Calculated properties

Task: estimate the r2SCAN+U+rVV10 result for rhombohedral Tl3MnIn3Br8 (space group R-3m).
Answer: largest sphere-integrated spin magnetisation 4.59 μB

Q: What does r2SCAN+U+rVV10 give for cubic Cs2PbNiCl6 (space group Fm-3m)?
A: The minimum Ni–Cl interatomic distance is 2.42 angstrom, the minimum Pb–Cl interatomic distance is 2.82 angstrom and the minimum Cs–Cl interatomic distance is 3.71 angstrom.

Task: estimate the HSE06 result for monoclinic Sr2CdO2Br2 (space group C2/m).
Answer: computed direct band gap 4.69 eV and computed band gap in the presence of spin-orbit coupling 4.45 eV

Task: estimate the r2SCAN + SOC result for monoclinic TlGeF5 (space group C2/c).
Answer: spin splitting of the valence band 0.00 meV, k-linear spin-splitting coefficient of the valence band 0.00 eV Å, conduction-electron spin splitting 0.00 meV and spin-splitting parameter α of the conduction band 0.00 eV Å

Task: estimate the r2SCAN result for Y2Ir2Ga3 (space group C2/m).
Answer: DOS at EF 0.44 per eV per atom

Q: What does r2SCAN+rVV10 give for monoclinic Tl3Ce2USe6 (space group C2/m)?
A: The effective hole mass parallel to b is 7.0 m_e and the hole effective mass along the a axis is 7.8 m_e.

Task: estimate the r2SCAN result for tetragonal Ca2IrAu3Ga4 (space group P-4m2).
Answer: reflectance at a wavelength of 450 nm 54 %, reflectance at a wavelength of 550 nm 66 %, reflectance at a wavelength of 633 nm 66 % and reflectance at a wavelength of 650 nm 66 %

Task: estimate the r2SCAN+rVV10 result for trigonal NaTlInCl6 (space group P-31c).
Answer: mean Bader effective charge QB of Na 0.89 e, mean Bader effective charge QB of Tl 1.06 e, mean Bader effective charge QB of In 1.75 e and mean Bader effective charge QB of Cl -0.62 e

Q: What does r2SCAN give for NbFeRuGa (space group F-43m)?
A: The conduction-band density-of-states effective mass is 1.1 m_e, the conduction band effective density of states Nc at 300 K is 2.7e+19 cm^-3, the E(next same-spin CB) − E(lowest CB) is 0.05 eV, the mh is 0.37 m_e, the effective hole mass for density of states calculations is 0.66 m_e and the hole effective density of states (Nv) at 300 K is 1.4e+19 cm^-3.

Task: estimate the r2SCAN result for tetragonal Ag3Au4Ge (space group I4/mmm).
Answer: average Bader volume of Ag 15.8 Å^3, average Bader volume of Au 19.2 Å^3 and average Bader volume of Ge 15.5 Å^3

Task: estimate the HSE06 result for monoclinic CuMg5Cl12 (space group C2/m).
Answer: highest Cu on-site moment magnitude within atom-centered spheres 0.69 μB

Q: What does r2SCAN give for tetragonal BaPr2Sc2O7 (space group P4_2/mnm)?
A: The Vzz at the Ba nucleus is -9.78 ×10²¹ V/m², the η of the EFG at Ba is 0.63, the magnitude of the Ba quadrupole coupling constant is 55.8 MHz, the highest pure quadrupole resonance frequency of barium is 29.7 MHz, the Vzz at the Sc nucleus is 2.39 ×10²¹ V/m² and the η of the EFG at Sc is 0.36.

Task: estimate the r2SCAN + SOC result for trigonal MgInAlF6 (space group P312).
Answer: spin splitting of the valence band 1 meV and conduction-electron spin splitting 0.00 meV

Task: estimate the r2SCAN result for orthorhombic Fe5Rh6Pt (space group Cmmm).
Answer: net magnetic moment μ 1.92 μB/atom

Q: What does r2SCAN give for Mg6AuAl2 (space group P-62m)?
A: The Vzz at the Al nucleus is 2.46 ×10²¹ V/m², the η of the EFG at Al is 0.00, the magnitude of the Al quadrupole coupling constant is 8.73 MHz and the highest pure quadrupole resonance frequency of aluminum is 2.62 MHz.

Q: What does r2SCAN give for tetragonal MgIr3Al2 (space group P4/mmm)?
A: The imaginary part of the interband dielectric function at 3 eV is 11 and the imaginary part of the interband dielectric function at 5 eV is 6.9.